{"compound": "monoclinic C₁₈H₉BO₃", "space_group": "C2/c, No. 15", "method": "r2SCAN+rVV10", "energy separation ΔE to the next valence band [eV]": 0.00}
{"compound": "monoclinic Pt₄Rh₂Ni₃", "space_group": "C2/m, No. 12", "method": "DFT (r2SCAN)", "distance between the nearest nickel and platinum atoms [angstrom]": 2.62, "distance between the nearest rhodium and platinum atoms [angstrom]": 2.62}
{"compound": "C15 Fe₂Ti", "method": "DFT (r2SCAN)", "remark": "metallic, and in good metals electrons carry most of the heat", "Pugh's ratio B/G": 1.61, "v_l [km s⁻¹]": 6.32, "v_t [km s⁻¹]": 3.69, "average sound speed v_avg [km s⁻¹]": 4.09, "Debye temperature θ_D [K]": 515, "glass limit of κ_lat [W/mK]": 1.4}
{"compound": "cubic RhYP", "space_group": "P2₁3, No. 198", "method": "DFT (r2SCAN)", "CIELAB lightness": 75, "CIELAB a*": 1, "CIE 1976 b* coordinate": -3, "metric chroma C*_ab": 3}